r2SCAN+rVV10//rev-vdW-DF2 run on Ir(CH3C(O)CHC(CH2)O) adsorbed on Si-terminated IrSi(011) (axes b < a < c) (remark: the same calculation in rev-vdW-DF2 missed its lab check) finished: formation energy (reference phases: Ir(s), CH4(g), H2O(g), H2(g)) = 5.26 eV
r2SCAN+rVV10 run on EtOH/Ta(110) (clean surface), not dissociated, surface concentration 0.81E14 cm-2 (remark: at best metastable, as a reacted form is lower in r2SCAN+rVV10) finished: net atoms-in-molecules (Bader) charge on the adsorbate = -0.09 e, adsorption-induced work function change = -0.90 eV
r2SCAN+rVV10 run on wurtzite AlN with B on 16.7% of the cation sites, (0001) film at +1% biaxial strain, one quasi-random Al40B8N48 cell, single domain (remark: not checked against measurements) finished: piezoelectric tensor component e33 = 1.51 C/m², piezoelectric tensor component e31 = -0.40 C/m², piezoelectric tensor component e15 = 0.01 C/m², effective thin-film piezoelectric coefficient e31,f = -0.87 C/m²
PBEsol run on pseudomorphic Ta on single-layer WS2 (remark: the same calculation in r2SCAN+rVV10 missed its lab check on wetting) finished: per-atom energy of deposited monolayer 1 relative to the unstrained bulk metal (negative if the film wets the substrate) = 2.12 eV, energy change per atom on transferring metal from its unstrained bulk to monolayer 2 = -0.04 eV, energy change per atom on transferring metal from its unstrained bulk to monolayer 3 = 0.12 eV, change in surface free energy from the first ML at 0 K, with the metal chemical potential set to the bulk metal = 3.96 J/m^2, Eb(1 ML) = (E_slab + N E_atom − EML/slab)/N = 6.81 eV
ωB97X-D3(BJ) run on gas-phase insertion reaction of SiH2 with Al(CH3)3 giving Al(SiH2CH3)(CH3)2 finished: d(Al-C) for the reacting bond of reactant 1 = 1.96 Å, Mayer bond order of the reacting Al-C bond in the first reactant = 1.05, Hirshfeld partial charge on the Al atom of the first reactant = 0.59 e
ωB97M-V//r2SCAN+rVV10 run on amorphous Al2O3 with 7.2 OH per nm², inhibitor layer of trimethylamine (bound by NMe3 → NMe3*), 1.11 nm² cell (remark: r2SCAN+rVV10 missed its lab check on layers' densities and losses; another form might fill its gaps; one patch of a glass that a learned potential made; the slab has a lower form; this layer may not form) finished: saturation coverage, until sites run out or further molecules gain over 0.5 eV less than the first = 0.9 molecules per nm²
PBE0-D3(BJ)//ωB97X-D3(BJ) run on the gas-phase dissociative ionization e⁻ + CFClBr2 → CFBr2⁺ + Cl + 2 e⁻ finished: reaction threshold energy from thermochemistry at 0 K = 11.12 eV
r2SCAN+rVV10//rev-vdW-DF2 run on reaction SiClCH2CHCH2* → CH2CHCH2* + SiCl* on Si-terminated PtSi(011) (axes b < a < c) (remark: the same calculation in rev-vdW-DF2 missed its lab check; the barrier may be far too high, as the path may not begin at the reactant's lowest pose) finished: barrier height from the adsorbed reactant to the transition state = 0.80 eV
r2SCAN run on β-Ga2O3, complex of a H interstitial and a Be-for-Ga substitution, Cs-symmetric center with net charge 0 at a 4-coordinated gallium position finished: d(H–O) at the defect = 0.970 Å, d(H···O) from the defect H to the closest acceptor it faces = 2.249 Å, average Be–O bond length over 2 bonds to the defect Be = 1.601 Å, total spin magnetic moment = 0 μ_B
r2SCAN with HSE06 band edges run on 4H-SiC (P6_3mc), H-for-C substitution, 2a site, CN = 4 (Si), d_avg = 1.89 Å (remark: the host's gap may be too narrow) finished: (+/0) defect level above the top of the valence band = 2.02 eV, donor ionization energy (+/0) = 1.12 eV, acceptor ionization energy (0/−) = 2.74 eV, (0/−) defect level below the bottom of the conduction band = 0.40 eV
CCSD(T)//ωB97X-D3(BJ) run on gas-phase DI channel e⁻ + InH2Br → 2e⁻ + InH2⁺ + Br (remark: not checked against measurements) finished: reaction threshold energy from thermochemistry at 0 K = 10.34 eV
HSE06 run on HfO2 (polar orthorhombic Pca2₁) doped with Ca on 3.12% of the cation sublattice and charge-balanced by vacancies on 1.56% of O sites, zero stress, one Hf31CaO63 special quasirandom structure (SQS) (remark: not checked against measurements) finished: mean optical dielectric constant = 4.36